DFT results

methylated a-SiO₂ representing SiOCH, with surface densities of 2.8 nm⁻² for Si-CH₃ and 1.4 nm⁻² for OH, reaction O-H* + Ir(MeCp)(chd) → O-Ir(chd)* + MeCpH (Ir(MeCp)(chd) = (1,3-cyclohexadiene)(methylcyclopentadienyl)iridium) at a full inhibitor layer of (dimethylamino)trimethylsilane (bound by SiMe3(NMe2) + H* → SiC3H9* + C2H7N; 0.7 per nm²), 1.45 nm² of surface per supercell by r²SCAN+rVV10 (remark: one patch of a glass that a learned potential made; the slab may have a lower form) → reacting H-C distance at the transition state 1.39 Å, reacting Ir-O distance at the transition state 2.08 Å, reacting O-H distance at the transition state 1.22 Å, reacting Ir-C distance at the transition state (shortest of 5) 2.22 Å, reacting Ir-C distance at the transition state (longest of 5) 3.35 Å
OH-terminated amorphous HfO₂ (6.7 OH nm⁻²), reaction O-H* + HfCp(OMe)3 → O-Hf(OMe)3* + CpH (HfCp(OMe)3 = (cyclopentadienyl)trimethoxohafnium) at a full inhibitor layer of (dimethylamino)trimethylsilane (bound by SiMe3(NMe2) + H* → SiC3H9* + C2H7N; 2.5 per nm²), less one molecule per cell,, 1.19 nm² of surface per supercell by r²SCAN+rVV10 (remark: one patch of a glass that a learned potential made) → reacting H-C distance at the transition state 1.37 Å, reacting Hf-O distance at the transition state 2.04 Å, reacting O-H distance at the transition state 1.27 Å, reacting Hf-C distance at the transition state (shortest of 5) 2.84 Å, reacting Hf-C distance at the transition state (longest of 5) 3.91 Å